DFT results

compound; space group; functional; result
La3Pd2Ga3; P-62m; r2SCAN; "quadrupole coupling size (Pd) 215 MHz; highest NQR line (Pd) 64.4 MHz; field gradient Vzz (Ga) -4.93 ×10²¹ V/m²; field gradient's asymmetry (Ga) 0.13; quadrupole coupling size (Ga) 20.4 MHz; highest NQR line (Ga) 10.2 MHz"
Mg2NiZn; Imm2; r2SCAN; "quadrupole coupling size (Zn) 7.77 MHz; highest NQR line (Zn) 2.32 MHz"
ReBaH9; Cmcm; r2SCAN; "quadrupole coupling size (Re) 50.5 MHz; highest NQR line (Re) 15.1 MHz"
SrCaBiCmO6; P-1; r2SCAN; "quadrupole coupling size (Ca) 3.58 MHz; highest NQR line (Ca) 0.757 MHz"
Ni2CuAgN; P4/mmm; r2SCAN; "quadrupole coupling size (N) 1.37 MHz; highest NQR line (N) 1.03 MHz"
In2Pd; I4/mcm; r2SCAN; "quadrupole coupling size (In) 217 MHz; highest NQR line (In) 35.4 MHz"
TaB2; I4_1/amd; r2SCAN; "quadrupole coupling size (B) 0.238 MHz; highest NQR line (B) 0.128 MHz"
Ir2Mg4Sr; P4_2/mnm; r2SCAN; "quadrupole coupling size (Mg) 9.29 MHz; highest NQR line (Mg) 2.72 MHz"
Al2Au8Mg; C2/m; r2SCAN; "quadrupole coupling size (Al) 5.54 MHz; highest NQR line (Al) 1.64 MHz"
KRbGeSe2S; C2/m; r2SCAN+rVV10; "quadrupole coupling size (K) 1.25 MHz; highest NQR line (K) 0.625 MHz; field gradient Vzz (Ge) -7.85 ×10²¹ V/m²; field gradient's asymmetry (Ge) 0.79; quadrupole coupling size (Ge) 37.2 MHz; highest NQR line (Ge) 5.88 MHz"
Al2MoTi8; C2/m; r2SCAN; "quadrupole coupling size (Al) 2.08 MHz; highest NQR line (Al) 0.623 MHz"
WV3Zr2; R-3m; r2SCAN; "quadrupole coupling size (V) 2.21 MHz; highest NQR line (V) 0.453 MHz; field gradient Vzz (W) 25.1 ×10²¹ V/m²; field gradient's asymmetry (W) 0.04"